Simulation summary

Formula  Symmetry  System  Theory  Mean atomic volume [A^3/atom]
TaMnPd6  P4/mmm  at 15 GPa  DFT-PBEsol  13.8